First-principles data

[r2SCAN+rVV10] orthorhombic Br5CK2OOs [Pnma, no. 62]: CBM effective mass = 33.00 m0
[r2SCAN] tetragonal Ni2Sb2Sr [P4/nmm, no. 129]: Bader volume averaged over Sr sites = 18.4 Å3, Bader volume averaged over Ni sites = 16.2 Å3, Bader volume averaged over Sb sites = 26.2 Å3